Formula	Case	Theory	Remark	Result
oxygen vacancy with incorporated nitrogen near the interface between amorphous HfO$_{2}$ and the amorphous InGa$_{3}$Zn$_{2}$O$_{8}$ beneath it	0.2 Å into the amorphous HfO2 from interface 1	r2SCAN	one site in one model; includes a wider rearrangement of the stack; a lower structure may be missing; the passivant doesn't stay bonded at the defect; not checked against measurements	passivation reaction energy at the midgap Fermi level of amorphous InGa$_{3}$Zn$_{2}$O$_{8}$, chemical potential set by N$_{2}$ molecules (negative if exothermic) 0.44 eV; passivation energy relative to NH$_{3}$ less 3/2 H$_{2}$, E$_{F}$ at midgap of amorphous InGa$_{3}$Zn$_{2}$O$_{8}$ (negative if exothermic) 1.43 eV
oxygen vacancy complexed with nitrogen in the vicinity of the interface of amorphous Al$_{2}$O$_{3}$ with bixbyite-type In$_{2}$O$_{3}$(001)	1.2 Å into the amorphous Al2O3 from interface 1	HSE06	one site in one model; a lower structure may be missing; not checked against measurements	passivation energy (negative if exothermic) referenced to molecular N$_{2}$, for E$_{F}$ at mid-gap in bixbyite In$_{2}$O$_{3}$ 3.41 eV; passivation reaction energy (negative if exothermic) from NH3, releasing 3/2 H2 (Fermi level at mid-gap of bixbyite In2O3) 4.52 eV
oxygen vacancy with incorporated nitrogen near the interface between amorphous Al$_{2}$O$_{3}$ and the amorphous InGaZnO$_{4}$ beneath it	6.4 Å into the amorphous InGaZnO4 from interface 1	HISS	one site in one model; the defect moves or rebonds away from this site; a lower structure may be missing; includes a wider rearrangement of the stack; not checked against measurements	passivation reaction energy at the midgap Fermi level of amorphous InGaZnO$_{4}$, chemical potential set by N$_{2}$ molecules (negative if exothermic) 1.18 eV; passivation energy relative to NH$_{3}$ less 3/2 H$_{2}$, E$_{F}$ at midgap of amorphous InGaZnO$_{4}$ (negative if exothermic) 2.41 eV
an O vacancy with added N near the interface of amorphous Al2O3 on amorphous InGaZn4O7	1.0 Å into the amorphous InGaZn4O7 from interface 1	HSE06	one site in one model; a lower structure may be missing; includes a wider rearrangement of the stack; not checked against measurements	passivation reaction energy at the midgap Fermi level of amorphous InGaZn$_{4}$O$_{7}$, chemical potential set by N$_{2}$ molecules (negative if exothermic) 2.46 eV; passivation energy relative to NH$_{3}$ less 3/2 H$_{2}$, E$_{F}$ at midgap of amorphous InGaZn$_{4}$O$_{7}$ (negative if exothermic) 3.57 eV